We ran PET-OMat-S+D3(BJ) (machine-learned potential) on tetragonal LiSbTe₂ (#99) (remark: doubtful: the cell is unstable against strain in DFT) and found that its elastic modulus C11 is 77.88 GPa, its elastic modulus C12 is 52.21 GPa, its elastic modulus C13 is 13.54 GPa, its elastic modulus C33 is 60.11 GPa and its elastic modulus C44 is -12.29 GPa.